DFT results

Within DFT (r2SCAN), Ta2W (C2/m) is found to have an elastic tensor component C11 of 334 GPa, an elastic tensor component C12 of 183 GPa, an elastic tensor component C13 of 177 GPa, an elastic tensor component C22 of 339 GPa, an elastic tensor component C23 of 192 GPa and an elastic tensor component C33 of 327 GPa.

Within r²SCAN+rVV10, C18H20CuN2O4 (P-1, #2) is found to have an elastic tensor component C44 of 7.0 GPa, an elastic tensor component C55 of 3.7 GPa, an elastic tensor component C66 of 9.6 GPa, an elastic tensor component C14 of 1.2 GPa, an elastic tensor component C15 of -0.4 GPa and an elastic tensor component C16 of -7.0 GPa.

Within DFT (r2SCAN), Sr3Ag2Zn2 (C2/m) is found to have an elastic tensor component C11 of 47.7 GPa, an elastic tensor component C12 of 25.5 GPa, an elastic tensor component C13 of 22.8 GPa, an elastic tensor component C22 of 46.2 GPa, an elastic tensor component C23 of 27.9 GPa and an elastic tensor component C33 of 46.1 GPa.

NaLiB2N2H10 (P-1) was studied in r²SCAN+rVV10, where its elastic tensor component C24 equals 3.3 GPa, its elastic tensor component C25 equals -2.0 GPa, its elastic tensor component C26 equals 2.1 GPa, its elastic tensor component C34 equals 5.8 GPa, its elastic tensor component C35 equals -2.9 GPa and its elastic tensor component C36 equals 2.2 GPa.

Within DFT (r2SCAN), alpha-TbB3O6 is found to have an elastic tensor component C46 of 61.4 GPa.

Within r²SCAN+rVV10, Hg2ReO5 (P-1, #2) is found to have an elastic tensor component C24 of 6.0 GPa, an elastic tensor component C25 of 4.1 GPa, an elastic tensor component C26 of -4.2 GPa, an elastic tensor component C34 of 14.7 GPa, an elastic tensor component C35 of 2.6 GPa and an elastic tensor component C36 of -3.1 GPa.

NaBaVF6 (P312, #149) was studied in r²SCAN+U, where its elastic tensor component C11 equals 74.2 GPa, its elastic tensor component C12 equals 42.7 GPa, its elastic tensor component C13 equals 41.9 GPa, its elastic tensor component C33 equals 65.6 GPa, its elastic tensor component C44 equals 31.4 GPa and its elastic tensor component C15 equals 10.3 GPa.

La2Au4Zn5 (Fmmm) was studied in DFT (r2SCAN), where its elastic tensor component C11 equals 146 GPa, its elastic tensor component C12 equals 75.9 GPa, its elastic tensor component C13 equals 76.4 GPa, its elastic tensor component C22 equals 129 GPa, its elastic tensor component C23 equals 72.4 GPa and its elastic tensor component C33 equals 152 GPa.

ordered Sr0.25Ca0.75 (C2/m, #12) was studied in DFT (r2SCAN), where its elastic tensor component C11 equals 32.1 GPa, its elastic tensor component C12 equals 5.6 GPa, its elastic tensor component C13 equals 10.0 GPa, its elastic tensor component C22 equals 29.3 GPa, its elastic tensor component C23 equals 12.0 GPa and its elastic tensor component C33 equals 26.3 GPa.

Within r²SCAN+rVV10, Y4SbP2 (Cmcm) is found to have an elastic tensor component C44 of 37.3 GPa, an elastic tensor component C55 of 45.4 GPa and an elastic tensor component C66 of 64.0 GPa.

Within DFT (r2SCAN), Y2Pd4GaSn3 (P-4m2, #115) is found to have an elastic tensor component C11 of 137 GPa, an elastic tensor component C12 of 79.9 GPa, an elastic tensor component C13 of 105 GPa, an elastic tensor component C33 of 149 GPa, an elastic tensor component C44 of 24.8 GPa and an elastic tensor component C66 of 24.1 GPa.

Within r²SCAN+rVV10, K2CeAg2Se4 (C2/m, #12) is found to have an elastic tensor component C11 of 71.4 GPa, an elastic tensor component C12 of 19.4 GPa, an elastic tensor component C13 of 21.5 GPa, an elastic tensor component C22 of 74.4 GPa, an elastic tensor component C23 of 21.2 GPa and an elastic tensor component C33 of 52.6 GPa.

Mg3NiPd2Ga3 (P-62m, #189) was studied in DFT (r2SCAN), where its elastic tensor component C11 equals 160 GPa, its elastic tensor component C12 equals 84.2 GPa, its elastic tensor component C13 equals 81.3 GPa, its elastic tensor component C33 equals 100 GPa and its elastic tensor component C44 equals 56.5 GPa.

AgNiF3 (Cmcm, #63) was studied in r²SCAN+U, where its elastic tensor component C44 equals 28.3 GPa, its elastic tensor component C55 equals 19.3 GPa and its elastic tensor component C66 equals 16.9 GPa.

CaMo2O2(PO4)2 (C2/c) was studied in r²SCAN+U, where its elastic tensor component C11 equals 194 GPa, its elastic tensor component C12 equals 97.7 GPa, its elastic tensor component C13 equals 70.5 GPa, its elastic tensor component C22 equals 239 GPa, its elastic tensor component C23 equals 75.2 GPa and its elastic tensor component C33 equals 204 GPa.

Within DFT (r2SCAN), K4Ge9O20 (I41/a, #88) is found to have an elastic tensor component C16 of 3.8 GPa.